diffusion of Ge along the Σ9 (221)[1-10] symmetric tilt grain boundary of fcc Al | RPBE (remark: the same calculation in r2SCAN missed its lab check) | segregation energy referenced to the solute's lowest-energy site in bulk Al (negative values favor segregation): -0.23 eV